RuNiAl2 in P4/mmm, (110) surface, 6.3 Å film by PBEsol → electron work function 4.86 eV